When an O atom (bonded to 2 In and 1 Zn; 3.12 Å from the defect) at interstitial H (charge -1; as a hydroxyl; nearest metals Zn at 2.4 Å, In at 2.6 Å, In at 3.0 Å, Ga at 3.2 Å and Ga at 3.2 Å) in a-InGaZnO4 (low density, 5.24 g/cc) is calculated with LAK on r²SCAN geometries (remark: such values missed their lab check; a learned potential made the glass; metals trap two of the electrons, and in HSE06 such forms are almost never as stable as charge +1; includes a lasting rearrangement of the glass), the quadrupole coupling C_Q of ¹⁷O is 4.04 MHz.